Computed values

At the r2SCAN+rVV10 level, Ba2AlBi2 (Ibam) shows an imaginary part of the interband dielectric function at 3 eV of 13 and an imaginary part of the interband dielectric function at 5 eV of 6.6.